Crystal; Space group; Case; Theory; Remark; Rigid ΔW_sep per Pb atom (doped minus pure crystal) [eV]; Maximum traction under rigid separation (estimated at the r2SCAN peak-traction opening) [GPa]; Relative change in cohesive strength vs. the pure crystal (estimated at the r2SCAN peak-stress separation) [%]
Mo; Im-3m; cleavage through a sheet of Pb on Mo sites in the (100) plane, 2.52 Pb per nm² or 1 per 4 primitive cells of the plane, neutral cell, cut between atomic planes 1.58 Å apart; RPBE on rescaled r²SCAN geometries; "not checked against measurements; may be of another magnetic state"; -3.50; 29.8; -19.8